DFT results

PdAg (P-6m2); DFT-r2SCAN; width of the photon-energy range with hyperbolic dispersion 0.00 eV; average interband dielectric loss factor ε″ over the 800–2500 nm band 19